DFT results

[r²SCAN] ordered CdSe0.75S0.25 (space group R3m, no. 160): shear modulus G = 16 GPa, E-modulus = 43 GPa